DFT results

3C-GaP, Cd_Ga-V_P complex, charge +1, spin 1/2, about Cs symmetry, nucleus: Ga with 4 P at 2.36 to 2.39 Å, 3.68 Å from the atom with the most spin, mean of 2 alike, the lower in isotropic coupling's size of 2 such by r2SCAN on HSE06 geometries (remark: this charge is never the stable one) => spin density integrated over the atom's Voronoi cell 0.007 electrons
SiC (space group P63mc), interstitial Na at the Si core of the Frank partial of vacancy type, 4H polytype, Burgers vector 1/4[0001], line along ⟨11-20⟩, fault plane (0001), lowest core structure found, one defect per 12.3 Å of line by r²SCAN => dNN(Na) at the dislocation core, q = +1 2.23 angstrom, Löwdin charge on Na at the dislocation core in charge state +1 0.79 e, distance of the lowest-energy site from the dislocation core centre, charge state +1 1.1 angstrom, Voronoi excess volume, before segregation, of its most favourable core site at charge +1 11.3 %
F-43m phase of BAs with S-for-As substitution at 3.12% of the As positions (doping level 1.1×10²¹ cm⁻³), periodic array of neutral dopants, at the undoped r2SCAN lattice, no spin-orbit coupling by r²SCAN (remark: the same calculation in HSE06 missed its lab check) => calculated ΔEg on doping (host-like band edges) -0.021 eV
vacant O site near the amorphous Al₂O₃/monolayer MoS₂ interface, 4.8 Å into the amorphous Al2O3 from interface 2, at a site bonded to 3 Al by TASK (remark: one site in one model; shallow levels aren't counted; a lower structure may be missing) => most stable charge state from VBM to CBM of ML MoS₂ 2 e